At the LAK on r2SCAN geometries level, Si-doped InGaZnO$_{4}$ (R3m, 11.1% of Zn sites substituted, 1.4×10²¹ cm⁻³) (periodically doped crystal, Ga and Zn segregated by layer, neutral dopants, cell held at the pristine r2SCAN size and shape, no spin-orbit interaction) (remark: not checked against measurements) shows an electron–dopant scattering potential (rms matrix element × cell volume) for states 0.73 Å⁻¹ apart and 1.51 eV from the band edge of 13 eV Å³. At the scalar-relativistic CCSD(T) level, an isolated pair of neutral Mg and Xe atoms (lowest electronic state found, relative to the separate atoms) (remark: not checked against measurements) shows an interaction energy at a separation of 0.5 Å of 1238.1 eV, an interaction energy at a separation of 0.6 Å of 737.3 eV, an interaction energy at a separation of 0.7 Å of 458.4 eV, an interaction energy at a separation of 0.8 Å of 285.5 eV, an interaction energy at a separation of 0.9 Å of 182.5 eV and an interaction energy at a separation of 1 Å of 121.6 eV. According to r²SCAN, an O atom (bonded to 2 Ga and 2 Zn; to 2 Ga and 1 Zn without the defect; 3.15 Å from the defect) at interstitial H (charge +1; as a hydroxyl; nearest metals Zn at 2.5 Å, Ga at 2.5 Å, Zn at 2.5 Å, Ga at 2.7 Å and Zn at 3.0 Å) in low-density amorphous InGaZnO$_{4}$ (5.53 g/cm³) (remark: such values missed their lab check; a learned potential made the glass; the sign means little, as η is near 1) has a ¹⁷O quadrupolar coupling constant C_Q of 4.15 MHz and a η$_{Q}$ of 0.94. According to B3LYP-D4/C-PCM, Nb-O bond breaking by HCl(aq) in Nb2O5 modeled as a NbO(OH)2-ONbO(OH)2 cluster (with 3 extra waters treated explicitly, 1 mol L⁻¹ preassembled etchant, metal first coordinates the incoming group) (remark: this method missed its lab check; the metal has fewer neighbors than in many solids, so may react far more easily than its film; the metal may hold too few waters; ωB97M-V's barriers on metals are below measured ones; forms with a further bridge, which can be much lower, were left out) has a free energy difference at 25 °C between the two points that fix the ωB97M-V barrier (upper minus lower) of 39.5 kJ mol⁻¹. According to r²SCAN, the Σ37 (750)[001] symmetric tilt grain boundary in bcc W (remark: this method missed its lab check) has an E$_{GB}$ of 2.321 J m-2 and an interfacial excess volume per unit area of 0.21 Å. According to r²SCAN, zinc oxide [#186] (wurtzite phase, under pure shear stress on the (11$\bar{2}$0) plane in the [0001] direction) has a relative change in shear-plane spacing at 1.4% shear strain of 0.0 %, a relative change in shear-plane spacing at 3.5% shear strain of -0.1 %, a relative change in shear-plane spacing at 7% shear strain of -0.3 %, a relative change in shear-plane spacing at 10.5% shear strain of -0.7 %, a relative change in shear-plane spacing at 14% shear strain of -1.3 % and a relative change in shear-plane spacing at 17.5% shear strain of -2.1 %. At the PBEsol on HSE06 geometries level, a N$_{\mathrm{i}}$ center in monoclinic zirconium dioxide (charge +2, spin 1/2, about C1 symmetry, nucleus: O with 4 Zr at 2.10 to 2.27 Å, 2.46 Å from the atom with the most spin) shows a Fermi contact hyperfine coupling a$_{iso}$ of ¹⁷O of -12.8 MHz, a ¹⁷O anisotropic hfi parameter (A∥ − a)/2 of -3.85 MHz, a nuclear quadrupole coupling constant of ¹⁷O of -1.02 MHz and a site spin magnetisation (Voronoi-cell integration) of 0.023 electrons. According to r2SCAN + SOC, B2 AuZn (remark: not checked against measurements; the lattice has imaginary phonons at 295 K in one or more functionals) has a ballistic conductance per unit area across the (001) plane of 0.898 ×10¹⁵ S/m², a ballistic conductance per unit area across the (110) plane of 0.882 ×10¹⁵ S/m², a ballistic conductance per unit area across the (111) plane of 0.918 ×10¹⁵ S/m² and a direction-averaged specific Sharvin conductance of 0.894 ×10¹⁵ S/m². At the optB88-vdW//rev-vdW-DF2 level, Al/Ir-terminated IrAl(110) with adsorbed IrH (remark: the same calculation in rev-vdW-DF2 missed its lab check) shows a formation energy from bulk Ir and gaseous H$_{2}$ of 1.07 eV. At the transition-state theory with Eckart tunneling on PW6B95-D3(BJ)//ωB97X-D3(BJ) level, the gas-phase abstraction Rh(acac)3 + H → Rh(CH3C(O)CHC(CH2)O)(acac)2 + H2 (acac: acetylacetonate) (remark: not checked against measurements) shows a log10 of the high-pressure-limit rate constant (cm³ molecule⁻¹ s⁻¹) at 100 °C of -12.8, a log10 of the high-pressure-limit rate constant (cm³ molecule⁻¹ s⁻¹) at 200 °C of -12.3, a log10 of the high-pressure-limit rate constant (cm³ molecule⁻¹ s⁻¹) at 300 °C of -11.9 and a log10 of the high-pressure-limit rate constant (cm³ molecule⁻¹ s⁻¹) at 400 °C of -11.6. According to LDA on r2SCAN+rVV10 geometries, a freestanding Hf$_{0.5}$Zr$_{0.5}$O$_{2}$ membrane with (110) faces and 16 cation layers, derived from the polar oIII polymorph (Pca2_1) (polar axis along c, alternating Hf and Zr planes, clean surfaces) (remark: not checked against measurements) has an E$_{surf}$ (mean of both faces) of 1.79 J m-2, an excess energy over the monoclinic bulk crystal (space group P21/c) of 301.2 meV per cation, a bulk energy difference ΔE, parent phase minus monoclinic (P21/c) phase of 43.9 meV per cation and an absolute vacuum-level difference between the two surfaces of 0.01 eV. At the GGA-PBEsol level, SrNi5P3 [Cmcm] (r2SCAN structure, axes a < c < b) shows a ballistic conductance per unit area across the (001) plane of 0.313 ×10¹⁵ S/m², a ballistic conductance per unit area across the (100) plane of 0.420 ×10¹⁵ S/m², a ballistic conductance per unit area across the (010) plane of 0.286 ×10¹⁵ S/m², a ballistic conductance per unit area across the (110) plane of 0.414 ×10¹⁵ S/m², a ballistic conductance per unit area across the (101) plane of 0.425 ×10¹⁵ S/m² and a ballistic conductance per unit area across the (011) plane of 0.318 ×10¹⁵ S/m².